Calculated properties

Q: What does ωB97M-V//ωB97X-D3(BJ) give for gaseous Si(OCH3)3(CHCH2CH3)?
A: The ground-state spin multiplicity is 2.